Within optB88-vdW, FeGa2Ti2 [P4/mbm] is found to have a net magnetization of 0.16 μB per atom.
CuF6Ti [P-31c] was studied in r²SCAN (remark: doubtful: the average over energy may be far from the value at the Fermi level itself, and can even change the other way), where its mean density of states in a window of roughly ±0.4 eV centred on E_F equals 0.323 states/eV per atom.
Within r²SCAN, Cd2Al2SiGeO8F2 [C2] (-2.4% uniaxial strain along [010], other dimensions held) is found to have a theoretical direct gap E_g,dir of 3.584 eV.
NaSbTe2 [Amm2] (P1 order with 50% unlike pairs) was studied in GGA-PBEsol, where its formation enthalpy equals -0.43 eV/atom.
Within MACE-MPA-0 (machine-learned potential), BiIn4 [P-3m1] (+3.6% shear strain between [0001] and [11-20]) is found to have an energy relative to the unstrained structure of 0.370 meV atom⁻¹ and a shear component of the stress tensor of 0.106 GPa.
O3W [P-42_1m] (-0.8% uniaxial strain along [001]) was studied in PET-OMat-S (machine-learned potential) (remark: doubtful), where its energy relative to the unstrained structure equals 1.776 meV atom⁻¹ and its σ (uniaxial, tension positive) equals -4.795 GPa.
Within GGA-PBEsol, Ga7AlN8 [Cm] (at 8 GPa) is found to have a direction-averaged hole mass m_h (harmonic mean) of 0.557 m_e.
Within HSE, HNiOF [R3m] (spins up-up-down-down) is found to have a theoretical band-gap energy of 5.32 eV.
Within r²SCAN, gamma-AlTi [P4/mmm] (+0.75% uniaxial strain along [110]) (remark: without LO-TO splitting) is found to have a highest optical phonon frequency at Γ of 316 1/cm.
Within mTASK, C12H10CuN12 [P-1] is found to have a highest spin moment of any atom of 0.667 μB.
Au6MgPt [I4/mmm] was studied in GGA-PBEsol, where its elastic stiffness coefficient c33 equals 188.3 GPa, its elastic stiffness coefficient c44 equals 36.44 GPa, its Poisson's ratio (Voigt–Reuss–Hill average) equals 0.416, its longitudinal sound speed in the polycrystalline material equals 3.418 km/s, its isotropic aggregate V_S equals 1.294 km/s and its Debye temperature Θ_D from the average sound velocity equals 171.3 K.
Within GGA-PBEsol, AlHf2Si2 [Immm] is found to have a formation enthalpy of -0.70 eV/atom.
MnPtY [Pmma] was studied in GGA-PBEsol (remark: not the ground state), where its crystal density equals 9.954 g/cm3, its mean nearest-neighbour distance equals 2.519 Å, its lattice parameter a equals 4.038 Å, its lattice constant b equals 3.830 Å, its unit-cell parameter c equals 7.312 Å and its average distance from the Pt site to its 3 nearest neighbors equals 2.530 Å.
Within GGA-PBEsol, C2N2TaZr3 [R-3m] is found to have a formation enthalpy of -1.42 eV/atom.
Within mBEEF, Ni2NpSi2 [I4/mmm] is found to have a net magnetization of 0.01 μB per atom.
Within r²SCAN, Cu2PbS2Se2Zn [Fmm2] is found to have an atomic volume of 22.2 Å³ per atom.